First-principles data

Crystal & Symmetry & lab value & Functional & Formation energy [eV per atom] \\
\hline
wurtzite MgSe & - & MgSe (phase not stated): formation enthalpy = -272.9 kJ/mol & r2SCAN+rVV10 & -1.5 \\
C4 Mn1 Sc3 & Immm & - & DFT-r2SCAN & -0.6 \\